Calculated properties

At the HSE06 with spin–orbit coupling level, the interface of In$_{0.875}$Ga$_{0.125}$As$_{0.4375}$P$_{0.5625}$ with In$_{0.3125}$Al$_{0.6875}$As$_{0.75}$P$_{0.25}$ (substrate: InP(001)) shows an electron barrier from the first layer into the second of 0.665 eV, a hole barrier from the first layer into the second of 0.111 eV, a calculated first layer's gap of 0.939 eV and a calculated second layer's gap of 1.72 eV. At the HSE06 with spin–orbit coupling level, the interface of Zn$_x$Cd$_{1-x}$Se (x = 0.4375) with Cd$_{0.3125}$Mg$_{0.6875}$S$_{0.625}$Se$_{0.375}$ (substrate: Zn$_{0.625}$Cd$_{0.375}$Se(001)) shows an electron barrier from the first layer into the second of 0.592 eV, a hole barrier from the first layer into the second of 0.846 eV, a calculated first layer's gap of 1.67 eV and a calculated second layer's gap of 3.11 eV. At the HSE06 with spin–orbit coupling level, the interface of In$_{0.1875}$Ga$_{0.8125}$As$_{0.0625}$Sb$_{0.9375}$ with GaSb (substrate: GaSb(001)) shows an electron barrier from the first layer into the second of 0.176 eV, a hole barrier from the first layer into the second of 0.0330 eV, a calculated first layer's gap of 0.380 eV and a calculated second layer's gap of 0.589 eV. According to HSE06 with spin–orbit coupling, the interface of In$_x$Ga$_{1-x}$As (x = 0.75) with In$_x$Al$_{1-x}$As (x = 0.25) (substrate: In$_{0.25}$Al$_{0.75}$As(001)) has an electron barrier from the first layer into the second of 0.923 eV, a hole barrier from the first layer into the second of 0.538 eV, a calculated first layer's gap of 0.468 eV and a calculated second layer's gap of 1.93 eV. At the HSE06 with spin–orbit coupling level, Si0.1875Ge0.8125/Si0.75Ge0.25 on Si0.25Ge0.75(001) shows an electron barrier from the first layer into the second of -0.566 eV, a hole barrier from the first layer into the second of 0.338 eV, a calculated first layer's gap of 0.932 eV and a calculated second layer's gap of 0.704 eV. According to HSE06 with spin–orbit coupling, the interface of In$_{0.5625}$Al$_{0.1875}$Ga$_{0.25}$As with In$_{0.25}$Al$_{0.75}$As$_{0.875}$Sb$_{0.125}$ (substrate: InP(001)) has an electron barrier from the first layer into the second of 0.681 eV, a hole barrier from the first layer into the second of 0.0930 eV, a calculated first layer's gap of 0.882 eV and a calculated second layer's gap of 1.66 eV. According to a dielectric-dependent hybrid with spin–orbit coupling, β-Al0.5In0.25Ga1.25O3/β-Al1.5In0.25Ga0.25O3 on β-Al0.5In0.25Ga1.25O3(010) has an electron barrier from the first layer into the second of 0.720 eV, a calculated first layer's gap of 5.13 eV and a calculated second layer's gap of 6.12 eV. At the HSE06 with spin–orbit coupling level, the interface of GaSb with In$_x$Al$_{1-x}$As (x = 0.0625) (substrate: In$_{0.555}$Ga$_{0.445}$As(110)) shows an electron barrier from the first layer into the second of 0.0786 eV, a hole barrier from the first layer into the second of 1.30 eV, a calculated first layer's gap of 0.404 eV and a calculated second layer's gap of 1.78 eV. According to HSE06 with spin–orbit coupling, the interface of InAs with In$_{0.25}$Al$_{0.75}$As$_{0.3125}$Sb$_{0.6875}$ (substrate: In$_{0.75}$Al$_{0.25}$As(110)) has an electron barrier from the first layer into the second of 1.05 eV, a hole barrier from the first layer into the second of -0.222 eV, a calculated first layer's gap of 0.361 eV and a calculated second layer's gap of 1.19 eV. According to HSE06 with spin–orbit coupling, the interface of CdTe with Hg$_{0.0625}$Zn$_{0.1875}$Mg$_{0.75}$Te (substrate: CdTe(001)) has an electron barrier from the first layer into the second of 0.668 eV, a hole barrier from the first layer into the second of 0.393 eV, a calculated first layer's gap of 1.27 eV and a calculated second layer's gap of 2.33 eV. According to HSE06 with spin–orbit coupling, the interface of GaAs$_{1-x}$Sb$_x$ (x = 0.5) with AlAs (substrate: In$_{0.0125}$Al$_{0.9875}$As(110)) has an electron barrier from the first layer into the second of 0.0540 eV, a hole barrier from the first layer into the second of 1.24 eV, a calculated first layer's gap of 0.701 eV and a calculated second layer's gap of 1.99 eV. According to HSE06 with spin–orbit coupling, In0.25Ga0.75As/AlAs0.75Sb0.25 on In0.25Ga0.75As(001) has an electron barrier from the first layer into the second of 0.516 eV, a hole barrier from the first layer into the second of 0.194 eV, a calculated first layer's gap of 0.883 eV and a calculated second layer's gap of 1.59 eV. At the HSE06 with spin–orbit coupling level, the interface of In$_{0.5625}$Al$_{0.125}$Ga$_{0.3125}$As with InAs$_{1-x}$P$_x$ (x = 0.6875) (substrate: InP(001)) shows an electron barrier from the first layer into the second of 0.0811 eV, a hole barrier from the first layer into the second of 0.168 eV, a calculated first layer's gap of 0.771 eV and a calculated second layer's gap of 1.02 eV. At the HSE06 with spin–orbit coupling level, the interface of GaAs$_{1-x}$Sb$_x$ (x = 0.6875) with In$_x$Al$_{1-x}$As (x = 0.0625) (substrate: In$_{0.21}$Al$_{0.79}$As(110)) shows an electron barrier from the first layer into the second of 0.143 eV, a hole barrier from the first layer into the second of 1.34 eV, a calculated first layer's gap of 0.459 eV and a calculated second layer's gap of 1.94 eV. At the HSE06 with spin–orbit coupling level, the interface of Al$_x$Ga$_{1-x}$N (x = 0.125) with In$_x$Ga$_{1-x}$N (x = 0.25) (substrate: In$_{0.125}$Ga$_{0.875}$N(0001)) shows an electron barrier from the first layer into the second of -0.721 eV, a calculated first layer's gap of 3.25 eV and a calculated second layer's gap of 2.29 eV. According to a dielectric-dependent hybrid with spin–orbit coupling, the interface of K$_{0.5}$Ag$_{0.5}$Ta$_{0.75}$Nb$_{0.25}$O$_3$ with PbZrO$_3$ (substrate: NdScO$_3$(001)) (remark: this method failed a lab check: barrier for electrons) has an electron barrier from the first layer into the second of 0.753 eV. At the HSE06 with spin–orbit coupling level, InAs/Al0.5625Ga0.4375As0.5625Sb0.4375 on InP(001) shows an electron barrier from the first layer into the second of 1.09 eV, a hole barrier from the first layer into the second of 0.0463 eV, a calculated first layer's gap of 0.319 eV and a calculated second layer's gap of 1.46 eV. According to HSE06 with spin–orbit coupling, the interface of In$_x$Ga$_{1-x}$As (x = 0.5) with In$_x$Al$_{1-x}$As (x = 0.3125) (substrate: InP(001)) has an electron barrier from the first layer into the second of 0.761 eV, a hole barrier from the first layer into the second of 0.296 eV, a calculated first layer's gap of 0.652 eV and a calculated second layer's gap of 1.71 eV. According to HSE06 with spin–orbit coupling, the interface of In$_x$Ga$_{1-x}$As (x = 0.875) with In$_x$Al$_{1-x}$As (x = 0.5) (substrate: InAs(001)) has an electron barrier from the first layer into the second of 0.625 eV, a hole barrier from the first layer into the second of 0.146 eV, a calculated first layer's gap of 0.256 eV and a calculated second layer's gap of 1.03 eV. According to a dielectric-dependent hybrid with spin–orbit coupling, the interface of AgTaO$_3$ with SrHfO$_3$ (substrate: NdScO$_3$(001)) (remark: this method failed a lab check: barrier for electrons) has an electron barrier from the first layer into the second of 2.11 eV. According to HSE06 with spin–orbit coupling, the interface of Si$_{1-x}$Ge$_x$ (x = 0.09375) with Si$_{1-x}$Ge$_x$ (x = 0.75) (substrate: Si$_{0.75}$Ge$_{0.25}$(001)) has an electron barrier from the first layer into the second of 0.355 eV, a hole barrier from the first layer into the second of -0.614 eV, a calculated first layer's gap of 0.986 eV and a calculated second layer's gap of 0.728 eV. According to HSE06 with spin–orbit coupling, Hg0.1875Mg0.8125S/Zn0.375Mg0.625S0.1875Se0.75Te0.0625 on Zn0.625Cd0.375Se(001) has an electron barrier from the first layer into the second of 0.362 eV, a hole barrier from the first layer into the second of -0.635 eV, a calculated first layer's gap of 3.10 eV and a calculated second layer's gap of 2.83 eV. According to HSE06 with spin–orbit coupling, CdSe/Cd0.25Mg0.75Se0.8125Te0.1875 on Zn0.125Cd0.875Se(001) has an electron barrier from the first layer into the second of 0.938 eV, a hole barrier from the first layer into the second of 0.221 eV, a calculated first layer's gap of 1.37 eV and a calculated second layer's gap of 2.53 eV. According to HSE06 with spin–orbit coupling, the interface of In$_x$Ga$_{1-x}$As (x = 0.75) with In$_{0.1875}$Al$_{0.8125}$As$_{0.8125}$Sb$_{0.1875}$ (substrate: AlAs$_{0.25}$Sb$_{0.75}$(001)) has an electron barrier from the first layer into the second of 1.00 eV, a hole barrier from the first layer into the second of 0.122 eV, a calculated first layer's gap of 0.319 eV and a calculated second layer's gap of 1.44 eV. According to HSE06 with spin–orbit coupling, InAs/In0.1875Al0.8125As0.375Sb0.625 on In0.75Al0.25As(001) has an electron barrier from the first layer into the second of 1.27 eV, a hole barrier from the first layer into the second of -0.103 eV, a calculated first layer's gap of 0.316 eV and a calculated second layer's gap of 1.48 eV. According to HSE06 with spin–orbit coupling, the interface of In$_x$Ga$_{1-x}$As (x = 0.5) with In$_x$Al$_{1-x}$As (x = 0.375) (substrate: InP(001)) has an electron barrier from the first layer into the second of 0.667 eV, a hole barrier from the first layer into the second of 0.292 eV, a calculated first layer's gap of 0.652 eV and a calculated second layer's gap of 1.61 eV. According to a dielectric-dependent hybrid with spin–orbit coupling, NaSbO3/BiGaO3 on LaAl0.5Ga0.5O3(001) (remark: this method failed a lab check: barrier for electrons) has an electron barrier from the first layer into the second of 1.52 eV. At the HSE06 with spin–orbit coupling level, In0.25Ga0.75As0.25Sb0.75/In0.4375Al0.5Ga0.0625As0.875Sb0.125 on InP(001) shows an electron barrier from the first layer into the second of 0.0388 eV, a hole barrier from the first layer into the second of 0.803 eV, a calculated first layer's gap of 0.403 eV and a calculated second layer's gap of 1.25 eV. According to HSE06 with spin–orbit coupling, the interface of In$_{0.5}$Al$_{0.0625}$Ga$_{0.4375}$As with In$_x$Al$_{1-x}$As (x = 0.3125) (substrate: InP(001)) has an electron barrier from the first layer into the second of 0.716 eV, a hole barrier from the first layer into the second of 0.251 eV, a calculated first layer's gap of 0.742 eV and a calculated second layer's gap of 1.71 eV. According to HSE06 with spin–orbit coupling, the interface of InAs$_{1-x}$P$_x$ (x = 0.8125) with In$_x$Al$_{1-x}$P (x = 0.875) (substrate: InP(001)) has an electron barrier from the first layer into the second of 0.264 eV, a hole barrier from the first layer into the second of 0.143 eV, a calculated first layer's gap of 1.17 eV and a calculated second layer's gap of 1.57 eV. According to HSE06 with spin–orbit coupling, the interface of In$_x$Ga$_{1-x}$As (x = 0.4375) with In$_x$Al$_{1-x}$As (x = 0.5) (substrate: In$_{0.5}$Al$_{0.5}$As(001)) has an electron barrier from the first layer into the second of 0.498 eV, a hole barrier from the first layer into the second of 0.302 eV, a calculated first layer's gap of 0.645 eV and a calculated second layer's gap of 1.44 eV. At the HSE06 with spin–orbit coupling level, the interface of ZnSe with Zn$_{0.875}$Mg$_{0.125}$S$_{0.25}$Se$_{0.75}$ (substrate: GaAs(001)) shows an electron barrier from the first layer into the second of 0.0353 eV, a hole barrier from the first layer into the second of 0.205 eV, a calculated first layer's gap of 2.32 eV and a calculated second layer's gap of 2.56 eV.